α-Al2O3 (R-3c), Ga on Al's site next to interstitial O, charge -1, spin 1/2, about C1 symmetry, nucleus: O with 4 Al at 1.83 to 1.99 Å, 2.18 Å from the atom with the most spin
functional: r2SCAN on HSE06 geometries
remark: this charge is never the stable one; in a test radical the isotropic part was over 25% off the all-electron value
Fermi contact hyperfine coupling a$_{iso}$ of ¹⁷O: -30.0 MHz
uniaxial hyperfine constant b of the oxygen-17 nucleus (A∥ = a + 2b): -7.84 MHz

rutile SnO2 (P42/mnm), Ni on Sn's site, charge -2, spin 1, about D2h symmetry, nucleus: O with 3 Sn at 2.04 to 2.09 Å, 4.69 Å from the atom with the most spin, mean of 2 alike
functional: HSE06
Fermi contact hyperfine coupling a$_{iso}$ of ¹⁷O: -3.45 MHz
uniaxial hyperfine constant b of the oxygen-17 nucleus (A∥ = a + 2b): -0.35 MHz
¹⁷O nuclear quadrupole coupling e²Qq/h: 6.39 MHz
quadrupolar asymmetry parameter η$_{Q}$: 0.19
spin-up minus spin-down electron count in the atom's Voronoi cell: 0.004 electrons
s contribution to the site's PAW-sphere spin magnetisation: 0.001 electrons

HfO2 (Pca21), Al on Hf's site next to interstitial H, charge +1, spin 1/2, about C1 symmetry, nucleus: O with 3 Hf at 2.08 to 2.20 Å and 1 O at 2.29 Å, 2.29 Å from the atom with the most spin
functional: DD-PBE0 on HSE06 geometries
remark: a lower, rearranged state exists; the electron may be partly the host's own
Fermi contact hyperfine coupling a$_{iso}$ of ¹⁷O: -48.8 MHz
uniaxial hyperfine constant b of the oxygen-17 nucleus (A∥ = a + 2b): -53.8 MHz
¹⁷O nuclear quadrupole coupling e²Qq/h: -4.29 MHz
spin-up minus spin-down electron count in the atom's Voronoi cell: 0.327 electrons

α-quartz SiO$_{2}$, complex formed by a substitutional sulfur impurity at the oxygen site and a substitutional gallium impurity at the silicon site, charge 0, spin 1/2, about C1 symmetry, nucleus: O with 2 Si at 1.61 to 1.62 Å, 3.07 Å from the atom with the most spin
functional: HSE06
Fermi contact hyperfine coupling a$_{iso}$ of ¹⁷O: -3.65 MHz
uniaxial hyperfine constant b of the oxygen-17 nucleus (A∥ = a + 2b): -1.57 MHz
¹⁷O nuclear quadrupole coupling e²Qq/h: -5.53 MHz
quadrupolar asymmetry parameter η$_{Q}$: 0.15
spin-up minus spin-down electron count in the atom's Voronoi cell: 0.009 electrons
local p-channel spin population (PAW-sphere projection): 0.006 electrons

zircon-type HfSiO$_{4}$, complex formed by an oxygen-site vacancy and a substitutional phosphorus impurity at the silicon site, charge 0, spin 1/2, about Cs symmetry, nucleus: O with 1 P at 1.64 Å and 2 Hf at 2.14 to 2.24 Å, 4.3 Å from the atom with the most spin, mean of 2 alike
functional: HSE06
remark: this charge is never the stable one
Fermi contact hyperfine coupling a$_{iso}$ of ¹⁷O: -36.2 MHz
uniaxial hyperfine constant b of the oxygen-17 nucleus (A∥ = a + 2b): -4.67 MHz
¹⁷O nuclear quadrupole coupling e²Qq/h: -4.77 MHz
quadrupolar asymmetry parameter η$_{Q}$: 0.66
spin-up minus spin-down electron count in the atom's Voronoi cell: 0.030 electrons
s contribution to the site's PAW-sphere spin magnetisation: 0.004 electrons

beta-Ga$_{2}$O$_{3}$, complex formed by a substitutional sulfur impurity at the oxygen site and a substitutional indium impurity at the gallium site, charge +1, spin 1/2, on the O site with 3 Ga at a mean 1.91 Å and the Ga site with 6 O at a mean 2.00 Å, about C1 symmetry, nucleus: O with 3 Ga at 1.89 to 2.09 Å, 2.39 Å from the atom with the most spin
functional: HSE06
remark: this charge is never the stable one
Fermi contact hyperfine coupling a$_{iso}$ of ¹⁷O: -100 MHz
uniaxial hyperfine constant b of the oxygen-17 nucleus (A∥ = a + 2b): -58.3 MHz
spin-up minus spin-down electron count in the atom's Voronoi cell: 0.355 electrons
s contribution to the site's PAW-sphere spin magnetisation: 0.014 electrons
local p-channel spin population (PAW-sphere projection): 0.306 electrons

monoclinic ZrO2 (P21/c), Pd on Zr's site, charge -1, spin 1/2, about C1 symmetry, nucleus: O with 2 Zr at 2.00 to 2.08 Å and 1 Pd at 2.24 Å, 2.24 Å from the atom with the most spin
functional: r2SCAN on HSE06 geometries
remark: in a test radical the isotropic part was over 25% off the all-electron value
Fermi contact hyperfine coupling a$_{iso}$ of ¹⁷O: -92.2 MHz
uniaxial hyperfine constant b of the oxygen-17 nucleus (A∥ = a + 2b): -20.2 MHz

HfZrO$_{4}$ (Pc, #7), substitutional cobalt impurity at the hafnium site, polar orthorhombic phase, Hf and Zr in alternate (001) planes, charge -1, spin 2, about C1 symmetry, nucleus: O with 1 Hf at 2.10 Å, 2 Zr at 2.11 to 2.23 Å and 1 Co at 2.22 Å, 2.22 Å from the atom with the most spin
functional: PBEsol on HSE06 geometries
Fermi contact hyperfine coupling a$_{iso}$ of ¹⁷O: -9.35 MHz
uniaxial hyperfine constant b of the oxygen-17 nucleus (A∥ = a + 2b): -3.62 MHz
¹⁷O nuclear quadrupole coupling e²Qq/h: -1.03 MHz
spin-up minus spin-down electron count in the atom's Voronoi cell: 0.087 electrons

rutile GeO$_{2}$, complex formed by a substitutional gallium impurity at the germanium site and a substitutional gallium impurity at the germanium site, charge 0, spin 1, about Cs symmetry, nucleus: O with 2 Ge at 1.86 to 1.87 Å and 1 Ga at 1.94 Å, 2.71 Å from the atom with the most spin, mean of 2 alike
functional: DD-PBE0 on HSE06 geometries
Fermi contact hyperfine coupling a$_{iso}$ of ¹⁷O: -1.90 MHz
uniaxial hyperfine constant b of the oxygen-17 nucleus (A∥ = a + 2b): -2.34 MHz
¹⁷O nuclear quadrupole coupling e²Qq/h: 7.26 MHz
spin-up minus spin-down electron count in the atom's Voronoi cell: 0.031 electrons

A-type La$_{2}$O$_{3}$, substitutional titanium impurity at the lanthanum site, charge 0, spin 1/2, about Cs symmetry, nucleus: O with 1 Ti at 2.03 Å and 3 La at 2.45 to 2.51 Å, 2.03 Å from the atom with the most spin
functional: DD-PBE0 on HSE06 geometries
Fermi contact hyperfine coupling a$_{iso}$ of ¹⁷O: 1.61 MHz
uniaxial hyperfine constant b of the oxygen-17 nucleus (A∥ = a + 2b): -4.93 MHz
¹⁷O nuclear quadrupole coupling e²Qq/h: -0.88 MHz
spin-up minus spin-down electron count in the atom's Voronoi cell: 0.035 electrons

wurtzite ZnO (P63mc), Ag on Zn's site next to interstitial Li, charge +1, spin 1/2, about Cs symmetry, nucleus: O with 3 Zn at 1.96 to 2.03 Å and 1 Ag at 2.04 Å, 2.04 Å from the atom with the most spin
functional: r2SCAN on HSE06 geometries
remark: in a test radical the isotropic part was over 25% off the all-electron value
Fermi contact hyperfine coupling a$_{iso}$ of ¹⁷O: -24.4 MHz
uniaxial hyperfine constant b of the oxygen-17 nucleus (A∥ = a + 2b): -24.7 MHz

tetragonal SrTiO$_{3}$ (I4/mcm, #140), substitutional iridium impurity at the titanium site, charge +2, spin 3/2, about C1 symmetry, nucleus: O with 1 Ir at 1.89 Å, 1 Ti at 2.13 Å and 2 Sr at 2.72 to 2.76 Å, 1.89 Å from the atom with the most spin
functional: DD-PBE0 on HSE06 geometries
remark: some of the distortion may be the host's own
Fermi contact hyperfine coupling a$_{iso}$ of ¹⁷O: -4.68 MHz
uniaxial hyperfine constant b of the oxygen-17 nucleus (A∥ = a + 2b): 6.56 MHz
¹⁷O nuclear quadrupole coupling e²Qq/h: -4.99 MHz
spin-up minus spin-down electron count in the atom's Voronoi cell: 0.236 electrons

C-type Y$_{2}$O$_{3}$, complex formed by a substitutional silicon impurity at the yttrium site and a substitutional germanium impurity at the yttrium site, charge +1, spin 1/2, on the Y site with 6 O at a mean 2.28 Å and the Y site with 6 O at a mean 2.28 Å, about C1 symmetry, nucleus: O with 1 Ge at 1.82 Å and 2 Y at 2.24 to 2.30 Å, 1.82 Å from the atom with the most spin
functional: PBEsol on HSE06 geometries
remark: this charge is never the stable one
Fermi contact hyperfine coupling a$_{iso}$ of ¹⁷O: -42.0 MHz
uniaxial hyperfine constant b of the oxygen-17 nucleus (A∥ = a + 2b): -14.4 MHz
¹⁷O nuclear quadrupole coupling e²Qq/h: -5.17 MHz
spin-up minus spin-down electron count in the atom's Voronoi cell: 0.094 electrons

rutile TiO$_{2}$ (P4$_{2}$/mnm, #136), substitutional manganese impurity at the titanium site, charge 0, spin 3/2, about D2h symmetry, nucleus: O with 1 Mn at 1.93 Å and 2 Ti at 1.94 to 1.99 Å, 1.93 Å from the atom with the most spin, mean of 2 alike
functional: PBEsol on HSE06 geometries
Fermi contact hyperfine coupling a$_{iso}$ of ¹⁷O: 1.86 MHz
uniaxial hyperfine constant b of the oxygen-17 nucleus (A∥ = a + 2b): 1.87 MHz
¹⁷O nuclear quadrupole coupling e²Qq/h: -3.70 MHz
spin-up minus spin-down electron count in the atom's Voronoi cell: 0.016 electrons